r2SCAN with half a core hole gives an O atom (of a hydroxyl; neighbours Zn at 1.97 Å (which has 4 O), Ga at 2.21 Å (5 O), In at 2.25 Å (6 O); H at 0.968 Å; 0.97 Å from the defect) at interstitial H (charge +1; as a hydroxyl; nearest metals Zn at 2.5 Å, Ga at 2.7 Å, In at 2.8 Å, Zn at 2.9 Å and Zn at 3.0 Å) in low-density amorphous InGaZnO4 (5.53 g/cm³) (remark: such values missed their lab check; a learned potential made the glass) a chemical shift of the O K absorption edge onset vs. the same atom with the defect absent of 2.65 eV and a defect-induced shift of the same atom's O K-edge absorption centroid of 1.19 eV.
r2SCAN with half a core hole gives an O atom (neighbours Zn at 1.98 Å (which has 4 O), In at 2.06 Å (5 O), In at 2.10 Å (5 O); 2.53 Å from the defect) at an O vacancy (charge 0; the missing O was bonded to 2 In and 2 Zn; nearest metals In at 2.0 Å, Zn at 2.0 Å, Zn at 2.1 Å, In at 2.4 Å and Zn at 3.4 Å) in a-In-Zn-O (cation ratio In:Zn = 1:2) (remark: such values missed their lab check; a learned potential made the glass; it may ionize in a larger cell) a chemical shift of the O K absorption edge onset vs. the same atom with the defect absent of -0.13 eV and a defect-induced shift of the same atom's O K-edge absorption centroid of -0.27 eV.
r2SCAN with half a core hole gives an O atom (neighbours Ga at 1.92 Å (which has 6 O), In at 2.03 Å (4 O), In at 2.20 Å (6 O); 3.03 Å from the defect) at an O vacancy (charge 0; the missing O was bonded to 1 In and 2 Ga; nearest metals In at 1.3 Å, Ga at 1.6 Å, In at 3.5 Å, Ga at 3.5 Å and Ga at 3.5 Å) in a-In-Ga-O (cation ratio In:Ga = 1:1) (remark: such values missed their lab check; a learned potential made the glass; includes a lasting rearrangement of the glass) a chemical shift of the O K absorption edge onset vs. the same atom with the defect absent of -1.07 eV and a defect-induced shift of the same atom's O K-edge absorption centroid of -0.03 eV.
r2SCAN with half a core hole gives an O atom (neighbours Ga at 1.82 Å (which has 4 O), In at 2.11 Å (5 O), In at 2.18 Å (5 O); 3.09 Å from the defect) at an O vacancy (charge 0; the missing O was bonded to 2 In and 1 Ga; nearest metals Zn at 1.5 Å, Ga at 1.8 Å, In at 2.2 Å, In at 2.4 Å and In at 3.7 Å) in amorphous 1:2:1 indium-gallium-zinc oxide (remark: such values missed their lab check; a learned potential made the glass) a chemical shift of the O K absorption edge onset vs. the same atom with the defect absent of -0.10 eV and a defect-induced shift of the same atom's O K-edge absorption centroid of -0.02 eV.
LAK with a full core hole on r2SCAN geometries predicts that an O atom (of a hydroxyl; neighbours In at 2.23 Å (which has 6 O), In at 2.26 Å (5 O); H at 0.971 Å; 0.97 Å from the defect) at interstitial H (charge +1; as a hydroxyl; nearest metals In at 2.6 Å, In at 2.6 Å, In at 2.8 Å, Ga at 2.8 Å and Ga at 3.0 Å) in a-In-Ga-O (cation ratio In:Ga = 2:1) (remark: such values missed their lab check; a learned potential made the glass) has a chemical shift of the O K absorption edge onset vs. the same atom with the defect absent of 2.13 eV and a defect-induced shift of the same atom's O K-edge absorption centroid of 0.56 eV.
r2SCAN with a full core hole predicts that an O atom (neighbours Zn at 2.04 Å (which has 4 O), Zn at 2.05 Å (4 O), Zn at 2.07 Å (4 O), In at 2.07 Å (4 O); 2.31 Å from the defect) at an O vacancy (charge +2; the missing O was bonded to 2 In and 2 Zn; nearest metals In at 2.1 Å, In at 2.2 Å, Zn at 2.4 Å, Zn at 2.7 Å and Zn at 3.3 Å) in amorphous In-Zn oxide (In:Zn = 1:1) (remark: such values missed their lab check; a learned potential made the glass) has a chemical shift of the O K absorption edge onset vs. the same atom with the defect absent of -1.12 eV and a defect-induced shift of the same atom's O K-edge absorption centroid of 0.20 eV.
r2SCAN with a full core hole predicts that an O atom (neighbours In at 2.18 Å (which has 5 O), In at 2.26 Å (5 O), In at 2.31 Å (6 O), In at 2.35 Å (5 O); 2.15 Å from the defect) at an O vacancy (charge +2; the missing O was bonded to 2 In and 1 Zn; nearest metals Zn at 1.9 Å, In at 1.9 Å, In at 2.3 Å, In at 3.1 Å and In at 3.2 Å) in amorphous 4:1:1 indium-gallium-zinc oxide (remark: such values missed their lab check; a learned potential made the glass) has a chemical shift of the O K absorption edge onset vs. the same atom with the defect absent of 0.00 eV and a defect-induced shift of the same atom's O K-edge absorption centroid of -0.30 eV.